Calculated properties

Crystal; Symmetry; Case; Theory; Remark; Result
β-Si₃N₄(0001) (6.0 NH₂/nm², 6.0 NH/nm²); -; "surface Si atom (bonded to 3 N, and to N of the adsorbate; 1.4 Å below the adsorbate-free surface's top heavy atom) beside reacted NH (turned into H3N2 (with NH2 from the slab, on Si)), surface concentration Γ = 0.67 nm⁻²"; r²SCAN+rVV10; other products may be lower; "shortest Si–N bond length 1.71 Å; longest Si–N bond length 1.74 Å; Si(surface)-N(adsorbate) bond distance 1.74 Å"
gaseous OsMe4⁺; -; doublet, cation of: tetramethylosmium; ωB97X-D3(BJ); -; zero-point vibrational energy (ZPVE) 3.915 eV
Mo3 adsorbed on single-layer 1T-PtSe₂; -; lowest-energy structure found, unreacted with the surface; DFT-PBEsol; "the same calculation in r2SCAN+rVV10 missed its lab check; rests on an intact structure that is metastable against reacting with the surface; a lower structure may have been missed; the flat form isn't level"; "per-atom energy with the bulk metal as zero 3.08 eV; per-atom atomization energy of the supported cluster, to free atoms and the bare surface 4.04 eV"
homogeneous gas reaction BBr₃ + SiCl₃ → BBr₂ + SiBrCl₃ (abstraction route); -; -; transition-state theory with Eckart tunneling on ωB97M-V//ωB97X-D3(BJ); -; "log10 of the per-collision reaction probability at 100 °C in the high-pressure limit -12.4; log10 of the per-collision reaction probability at 200 °C in the high-pressure limit -11.0; log10 of the per-collision reaction probability at 300 °C in the high-pressure limit -10.1; log10 of the per-collision reaction probability at 400 °C in the high-pressure limit -9.4"
amorphous SiO₂ surface bearing 4.1 OH groups per nm²; -; "trichloro(cyclopentadienyl)hafnium adsorbed on a full inhibitor layer of acetic acid (bound by AcOH + OH* → C2H3O2* + H2O; 3.4 per nm²), less one molecule per cell,, 10 Pa gas pressure, 1.45 nm² cell"; transition-state theory on r²SCAN+rVV10; "not checked against measurements; one patch of a glass that a learned potential made; the slab has a lower form; with estimated vibrations"; log10(θ) at adsorption-desorption equilibrium for the intact molecule, 250 °C, reactions ignored -5.1
monoclinic hafnia; P2₁/c, no. 14; vacancy-assisted diffusion of substitutional silicon on hafnium sites, path: the lowest for long-range travel along one line, charge -4; DFT (r2SCAN); "a rival form or path lies close; not checked against measurements"; "migration energy Em at ΔV/V0 = -1.5% (hydrostatic) 4.583 eV; migration energy Em at ΔV/V0 = +1.5% (hydrostatic) 5.056 eV; migration barrier Em (ε_biaxial = +2%, (001) plane) 5.017 eV; diffusion barrier under uniaxial [100] loading, strain -1% 4.843 eV; diffusion barrier under uniaxial [100] loading, strain +1% 4.831 eV"
HfO₂ + 6.25 at.% Mn (cation basis), orthorhombic Pbca, antipolar, with 3.12% of O sites empty to balance the dopant charge; -; relaxed lattice parameters and positions (zero stress), one Hf₃₀Mn₂O₆₂ SQS, no configurational averaging; r²SCAN+rVV10; -; "unit-cell volume per cation site 32.95 Å3; total spin magnetic moment per cell, from a ferromagnetic starting configuration 10 Bohr magnetons"
copper; Fm-3m, no. 225; (111) cleavage through a layer of substitutional Mo on Cu sites, Mo areal density 4.52 nm⁻², i.e. 1 per 4 in-plane primitive cells, uncharged cell, interlayer spacing 2.06 Å at the cut; DFT (r2SCAN); -; "decohesion stress at 0.25 Å opening without atomic relaxation 18.9 GPa; decohesion stress at 0.45 Å opening without atomic relaxation 22.7 GPa; decohesion stress at 0.49 Å opening without atomic relaxation 22.8 GPa; decohesion stress at 0.65 Å opening without atomic relaxation 21.9 GPa; decohesion stress at 0.9 Å opening without atomic relaxation 18.3 GPa; decohesion stress at 1.4 Å opening without atomic relaxation 10.8 GPa"